[DFT (PBEsol)] wurtzite-structure GaN alloyed with Sc at 50% cation-site occupancy, Sc atoms filling entire columns along c, Ga24Sc24N48 periodic cell, no epitaxial constraint, relaxed lattice, free of domain walls (remark: not checked against measurements): elastic stiffness constant C11 = 257 GPa, elastic stiffness constant C12 = 145 GPa, elastic stiffness constant C13 = 126 GPa, elastic stiffness constant C33 = 167 GPa, elastic stiffness constant C44 = 74 GPa